Calculated properties

Calculations on the reaction Ti(N(CH3)2)2* + H* → Ti(N(CH3)2)* + HN(CH3)2* on Si-terminated TiSi(210) (axes b < c < a) with harmonic transition-state theory on optB88-vdW//rev-vdW-DF2 (remark: the same calculation in rev-vdW-DF2 missed its lab check on barriers; a lower minimum lies just before the saddle; only an estimate, as no saddle converged) yield a log10 of the forward rate coefficient in s⁻¹ per surface site at 200 °C, for unit coverages of the reactants of -2.5, a log10 of the forward rate coefficient in s⁻¹ per surface site at 300 °C, for unit coverages of the reactants of 0.2 and a log10 of the forward rate coefficient in s⁻¹ per surface site at 400 °C, for unit coverages of the reactants of 2.2. With harmonic transition-state theory on RPBE//rev-vdW-DF2, we obtain for the reaction Al(CH2CHCH2)I2* → AlI2* + CH2CHCH2* on Al/Rh-terminated RhAl(110) a decadic logarithm of the forward rate coefficient in s⁻¹ at 200 °C of 3.9, a decadic logarithm of the forward rate coefficient in s⁻¹ at 300 °C of 5.6, a decadic logarithm of the forward rate coefficient in s⁻¹ at 400 °C of 6.7 and a log10 of the reactive sticking probability at 300 °C of 0.0.